First-principles data

zirconium carbide (ZrC) (Fm-3m), Na impurity, rich limits from the elemental reference phases or the onset of spontaneous vacancy formation, neglecting secondary compound phases; optB86b-vdW on r2SCAN geometries (remark: the same calculation in r2SCAN missed its lab check); activation energy for Zr-vacancy-mediated diffusion at equilibrium under Zr-rich conditions, referenced to the most stable site 10.28 eV; C-rich equilibrium activation enthalpy of diffusion via V_Zr, with its most stable site as the zero of energy 9.09 eV